Simulation summary

Q: What does GGA-PBEsol give for the (110) surface of CsCl-type CsBr (Pm-3m) (6.0 Å film)?
A: The EA is 1.29 eV.